First-principles data

r2SCAN+U+rVV10 run on CoCaCs2Cl6 (Fm-3m, #225) finished: mean electron mass = 37.00 electron masses
r2SCAN+rVV10 run on SnBa2S4 (P21/c, #14) finished: mean electron mass = 0.52 electron masses